First-principles data

(100)-oriented ordered CdSe0.5Te0.5 surface (space group #129), 8.3 Å thick layer
functional: SCAN+rVV10
ionization energy: 5.04 eV

(110)-oriented KTlCl2 surface (space group #225), 10.6 Å thick layer
functional: LDA
ionization energy: 5.95 eV

(110)-oriented cubic mercuric fluoride surface, 3.9 Å thick layer
functional: HSE06
ionization energy: 8.73 eV

(100)-oriented strontium trisulfide surface (space group #113), 10.0 Å thick layer
functional: mBEEF
ionization energy: 5.62 eV

(001)-oriented Ba2MgO3 surface (space group #15), 6.2 Å thick layer
functional: SG4
ionization energy: 3.97 eV

Na2TlAs (space group P21/m), (010) surface, 9.1 Å film
functional: HISS+SOC
ionization energy: 3.61 eV

(11-20)-oriented InAl3P2Sb2 surface (space group #156), 4.2 Å thick layer
functional: HISS+SOC
ionization energy: 6.03 eV

(010)-oriented Mg2HgS3 surface (space group #43), 6.1 Å thick layer
functional: HSE12
ionization energy: 6.90 eV

(001)-oriented scheelite-type scandium vanadate surface (space group #88), 10.5 Å thick layer
functional: LDA
ionization energy: 8.12 eV

TlI-type thallium(I) bromide, two-dimensional crystal, number of layers: 1
functional: HSE06
ionization energy: 5.72 eV

ordered In0.25Ga0.75Se (space group #8), two-dimensional crystal, number of layers: 1
functional: rVV10
remark: doubtful
ionization energy: 5.99 eV

(100)-oriented Rb2N3I surface (space group #127), 6.2 Å thick layer
functional: r2SCAN
ionization energy: 5.56 eV

(100)-oriented ordered GaP0.2Sb0.8 surface (space group #44), 8.5 Å thick layer
functional: HSE06
ionization energy: 5.06 eV

(10-10)-oriented Ga6P5As surface (space group #157), 11.6 Å thick layer
functional: HISS
ionization energy: 6.03 eV

tungsten ditelluride, two-dimensional crystal
functional: LDA
ionization energy: 5.03 eV

SnTeS4 (space group #31), two-dimensional crystal, number of layers: 4
functional: LDA
remark: doubtful
ionization energy: 5.90 eV

(100)-oriented K2TlVSe4 surface (space group #121), 7.8 Å thick layer
functional: HSE12
ionization energy: 6.22 eV

CuMoO4 (space group Cmcm), (110) surface, 9.6 Å film
functional: MGGAC
ionization energy: 5.57 eV

W2SnS4Se2, two-dimensional crystal
functional: LDA
remark: doubtful
ionization energy: 5.61 eV

(100)-oriented Ag2GeS2Se surface (space group #36), 5.9 Å thick layer
functional: HSE06
ionization energy: 6.34 eV

(001)-oriented trirutile zinc tantalate surface, 13.7 Å thick layer
functional: AM05
ionization energy: 7.02 eV

(110)-oriented L-Mg2NF surface, 7.4 Å thick layer
functional: r2SCAN
ionization energy: 4.26 eV

(010)-oriented NbVO5 surface (space group #11), 5.5 Å thick layer
functional: HISS
ionization energy: 8.97 eV

(010)-oriented titanium orthosilicate surface (space group #65), 9.4 Å thick layer
functional: r2SCAN
ionization energy: 7.64 eV

InAl4AsSb4 (space group R3m), (11-20) surface, 4.3 Å film
functional: r2SCAN+D3(BJ)-ATM
ionization energy: 5.40 eV

BiSbSe2Te (space group #160), two-dimensional crystal, number of layers: 2
functional: HSE06@PBE
ionization energy: 5.69 eV

(10-10)-oriented ZnPbF6 surface (space group #148), 4.6 Å thick layer
functional: PBEsol
ionization energy: 8.52 eV

Sr2ZnNAs (space group P21/m), (010) surface, 8.0 Å film
functional: r2SCAN
ionization energy: 3.56 eV

(100)-oriented distrontium cerate surface (space group #55), 9.1 Å thick layer
functional: r2SCAN
ionization energy: 5.16 eV

(100)-oriented MgTl2SiTe4 surface (space group #121), 12.5 Å thick layer
functional: HSE06
ionization energy: 5.89 eV

(101)-oriented Rb2TeO2F4 surface (space group #87), 10.2 Å thick layer
functional: HISS+SOC
ionization energy: 8.36 eV

(101)-oriented silver tantalate surface (space group #127), 8.0 Å thick layer
functional: r2SCAN
ionization energy: 6.58 eV